Calculated properties

[r2SCAN] ordered NiS0.5Se0.5 in I-4m2, no. 119: density of states within about 0.4 eV of the Fermi level = 0.631 states/eV per atom, energy relative to the P-4m2 order = 13.49 meV/atom
[PBEsol] PdAuAg2Ga6 in P2, no. 3: formation energy = -0.14 eV per atom